First-principles data

At the OFR2 level, a neutral aluminum-on-gallium antisite in tetragonal ordered TiIrCoGa$_{0.5}$Al$_{0.5}$ in P-4m2 (32-atom supercell) shows a N(E) within ~0.4 eV of E$_{F}$ of 0.340 states/eV per atom, a spin polarization near E$_{F}$ of 88.30 %, a total spin magnetic moment of the cell of 8 μ_B and a highest spin moment of any atom of 1.050 μ_B. According to WC, a neutral vacant nickel site in hexagonal SrNi$_{2}$Al$_{9}$ in P6/mmm (24-atom supercell) has a N(E) within ~0.4 eV of E$_{F}$ of 0.336 states/eV per atom. At the r2SCAN level, a neutral vacant platinum site (site 2 of 3) in monoclinic Pt$_{5}$PdTe$_{12}$ in C2/m (36-atom supercell) shows a N(E) within ~0.4 eV of E$_{F}$ of 0.371 states/eV per atom. According to LDA, a calcium-on-magnesium substitution (13-fold site) in hexagonal Mg$_{2}$Ga in P-62m (1-in-18 replacement) (remark: doubtful) has a N(E) within ~0.4 eV of E$_{F}$ of 0.320 states/eV per atom. According to WC, tetragonal AgCuZnGeTe$_{4}$ in I-4 has a N(E) within ~0.4 eV of E$_{F}$ of 0.202 states/eV per atom. According to LDA, a neutral S-on-Se antisite in Pt2S2SeTe in P2/m (24-atom cell) has a N(E) within ~0.4 eV of E$_{F}$ of 0.252 states/eV per atom. At the MS-B86bl level, CaRhGe2 in C2/m shows a N(E) within ~0.4 eV of E$_{F}$ of 0.484 states/eV per atom. At the optB88-vdW level, La4AgGa in P4/mcc shows a N(E) within ~0.4 eV of E$_{F}$ of 1.367 states/eV per atom. At the PBEsol level, hexagonal Mg$_{3}$Ag$_{3}$Sn in P6$_{3}$/m shows a N(E) within ~0.4 eV of E$_{F}$ of 0.290 states/eV per atom. According to SG4, a platinum-on-silver substitution in orthorhombic La$_{2}$AgCu in Pmn2$_{1}$ (1-in-8 replacement) has a N(E) within ~0.4 eV of E$_{F}$ of 0.938 states/eV per atom. At the r2SCAN+SOC level, a neutral barium-on-calcium antisite in cubic ordered Ba$_{0.5}$Sr$_{0.25}$Ca$_{0.25}$ in F-43m (32-atom supercell) shows a N(E) within ~0.4 eV of E$_{F}$ of 1.383 states/eV per atom. At the r2SCAN level, orthorhombic Hf$_{2}$Cu$_{3}$Ga in Fmmm shows a N(E) within ~0.4 eV of E$_{F}$ of 0.643 states/eV per atom. At the PBEsol level, tetragonal Fe$_{5}$Ni$_{4}$ in I4/mmm shows a N(E) within ~0.4 eV of E$_{F}$ of 1.007 states/eV per atom, a spin polarization near E$_{F}$ of -41.45 % and a highest spin moment of any atom of 2.631 μ_B. According to HSEsol, a boron-on-nitrogen substitution (site 7 of 7) in rhombohedral HfZr$_{2}$Ti$_{4}$N$_{7}$ in R3m (with 4.76% boron) has a N(E) within ~0.4 eV of E$_{F}$ of 0.280 states/eV per atom. According to r2SCAN, tetragonal WMnPd$_{14}$ in P4/mmm has a N(E) within ~0.4 eV of E$_{F}$ of 0.962 states/eV per atom, a spin polarization near E$_{F}$ of -2.83 % and a highest spin moment of any atom of 4.241 μ_B. At the r2SCAN level, Cr3GaC2 in P63/mmc shows a N(E) within ~0.4 eV of E$_{F}$ of 0.443 states/eV per atom, a spin polarization near E$_{F}$ of 43.26 % and a highest spin moment of any atom of 1.884 μ_B.